Crystal	Space group	System	Functional	Remark	Result
YTi<sub>0.125</sub>V<sub>0.875</sub>O<sub>3</sub>	Pnma	random mixed crystal	r2SCAN+U	-	mixing enthalpy ΔH<sub>mix</sub> -3.1 meV per atom; enthalpic interaction parameter -0.142 eV per shared site; net spin magnetic moment per atom 0.37 Bohr magnetons per atom; volumetric mass density 5.50 g/cm^3; relative excess volume V^E/V<sub>Vegard</sub> 0.0 %
Cu<sub>2</sub>ZnSiSe<sub>2</sub>S<sub>2</sub>	Fmm2	(113)-oriented surface, Cu termination above S, from the bulk band edges	HSE06	-	valence band maximum below the vacuum level 5.78 eV
Mg<sub>8</sub>Ga	I4/mmm	(301)-oriented surface, Mg<sub>8</sub>Ga termination above Mg<sub>8</sub>Ga	r2SCAN	-	surface relaxation Δz of the outer Mg atoms (relative to the slab center, outward positive) 0.06 Å; surface relaxation Δz of the outer Ga atoms (relative to the slab center, outward positive) -0.14 Å
CuSnIrS<sub>4</sub>	Imma	(100)-oriented surface, Sn termination above S and, on the other side, S termination above CuIrS<sub>2</sub>	r2SCAN	-	mean surface energy γ 0.72 J m⁻²; isotropic part of the mean tensile surface stress 0.2 N/m
tetradymite-type Bi<sub>2</sub>Te<sub>2</sub>Se	R-3m	Te antisite on the Se site (TeSe), in the growth environment that most promotes this defect	r2SCAN+rVV10 with HSE06 band edges	-	defect formation energy with E<sub>F</sub> halfway between the VBM and CBM 0.15 eV
SrCaTeSe	R3m	F substituting for Te (FTe), in the growth environment that most promotes this defect	r2SCAN+rVV10 with HSE06 band edges	-	defect formation energy with E<sub>F</sub> halfway between the VBM and CBM 0.02 eV
MgP<sub>2</sub>	P4<sub>3</sub>2<sub>1</sub>2	(101)-oriented surface, Mg (out of MgP) termination above P (out of MgP) and P	r2SCAN	-	surface relaxation Δz of the outer Mg atoms (relative to the slab center, outward positive) -1.60 Å
CeSiO<sub>4</sub>	I4<sub>1</sub>/amd	Y substituting for Ce (YCe)	r2SCAN with HSE06 band edges	further charges may be stable	zero-phonon line for electron capture in charge state 0 2.68 eV; structural relaxation energy after a defect of charge 0 captures an electron 0.72 eV; avg. phonon energy (e⁻ capture at q = 0) 64 meV; Huang–Rhys factor (lower bound) for electron capture in the 0 charge state 11.3; configuration-coordinate crossing-point barrier for electron capture by the 0 charge state 1.35 eV; photoluminescence peak energy for radiative recombination of a conduction-band electron with the defect in charge state 0 1.97 eV
YSc<sub>5</sub>N<sub>6</sub>	C2/m	Zr substituting for Y (ZrY)	r2SCAN with HSE06 band edges	further charges may be stable; Its formation energy is below zero at every Fermi level, so either the crystal takes up this defect in bulk, or a competing phase that would limit it isn't listed	(0/+) thermodynamic transition level above the valence band edge 0.95 eV; (0/+) thermodynamic transition level below the conduction band edge 0.00 eV
SbPS<sub>4</sub>	P-1	Al substituting for Sb (AlSb), 2i site, fractional coordinates 0.41, 0.48, 0.84, growth regime where this defect forms most readily	r2SCAN+rVV10 with HSE06 band edges	further charges may be stable	defect formation energy with E<sub>F</sub> halfway between the VBM and CBM 0.41 eV
Tm<sub>3</sub>B<sub>5</sub>O<sub>12</sub>	Pmna	vacant B site (VB), 8i site, fractional coordinates 0.2, 0.47, 0.15, growth regime where this defect forms most readily	r2SCAN with HSE06 band edges	-	formation energy in the +3 charge state with the Fermi level at the valence band maximum 3.38 eV; formation energy in the +2 charge state with the Fermi level at the valence band maximum 3.29 eV; formation energy in the +1 charge state with the Fermi level at the valence band maximum 3.78 eV; formation energy in the 0 charge state with the Fermi level at the valence band maximum 5.40 eV; formation energy in the -1 charge state with the Fermi level at the valence band maximum 6.75 eV; formation energy in the -2 charge state with the Fermi level at the valence band maximum 8.82 eV
C<sub>8</sub>H<sub>8</sub>Cu<sub>2</sub>N<sub>8</sub>	P2<sub>1</sub>/c	(10-2)-oriented surface, N (out of CNH) termination above CH (out of CNH) and H, from the bulk band edges	HSE06	-	valence band maximum below the vacuum level 6.83 eV